Simulation summary

| formula | symmetry | system | method | remark | result |
|---|---|---|---|---|---|
| gas-phase dissociative ionization e⁻ + Ge(CH2SiMe3)Cl3 → GeCl3⁺ + CH2SiMe3 + 2 e⁻ | - | - | r²SCAN-D4//ωB97X-D3(BJ) | not checked against measurements | thermochemical threshold energy at 0 K 11.71 eV |
| zincblende Ge0.5Si0.5 | - | boron dopant on a silicon site, ordered model, charge -1, no free-carrier scattering | r²SCAN + T-matrix and Boltzmann transport | this method missed its lab check on dopants that give free carriers; the real, disordered material conducts heat much less well | lattice thermal conductivity at 300 K (1e17 defects/cm³) 128 W/(m K); lattice thermal conductivity at 300 K (1e18 defects/cm³) 127 W/(m K); lattice thermal conductivity at 300 K (1e19 defects/cm³) 124 W/(m K); lattice thermal conductivity at 300 K (1e20 defects/cm³) 102 W/(m K); lattice thermal conductivity at 300 K (1e21 defects/cm³) 57.6 W/(m K) |
| gas-phase ligand-exchange reaction ZnCl2 + AlI3 → ZnClI + AlClI2 | - | - | r²SCAN-D4//ωB97X-D3(BJ) | not checked against measurements | reaction enthalpy at 298 K -34.3 kJ/mol |
| gas-phase dissociative ionization e⁻ + Zr(MeCp)(OMe) → Zr(OMe)⁺ + MeCp + 2 e⁻ | - | - | ωB97M-V//ωB97X-D3(BJ) | not checked against measurements | thermochemical threshold energy at 0 K 10.35 eV |
| clean tungsten (110) surface | - | reaction Mo(PhEt)2 → C16H19Mo* + H* (by C-H scission; Mo(PhEt)2 = bis(ethylbenzene)molybdenum) at a full inhibitor layer of 3-hexyne (bound by hexyne → C6H9* + ½ H2; 3.4 per nm²), less one molecule per cell,, 1.48 nm² cell | rev-vdW-DF2//r²SCAN+rVV10 | not checked against measurements | activation barrier (from the adsorbed state) 0.92 eV |
| alpha-quartz SiO2 | P3221 | C on O's site next to interstitial K, charge 0, C1 symmetry, local vibrational mode: the 2nd highest of 2, in a phonon gap | PBEsol at r²SCAN's lattice | its lab check passed, but had no case like this; may lie within the host's longitudinal optical band | harmonic wavenumber 901 cm-1 |
| the gas-phase dissociative electron attachment e⁻ + NEt2 → NEt⁻ + C2H5 | - | parent molecule: diethylaminyl radical | PBE0-D3(BJ)//ωB97X-D3(BJ) | not checked against measurements | thermochemical threshold energy at 0 K 2.89 eV |
| AlCl3 adsorbed on Al-terminated θ-CuAl2(001) precovered with 15.7 Al per nm² | - | 1.46 nm² cell | RPBE//rev-vdW-DF2 | the same calculation in rev-vdW-DF2 missed its lab check on clean surfaces | adsorption energy (negative if bound) -0.96 eV; change in adsorption energy from the clean surface (positive if weaker) 0.17 eV |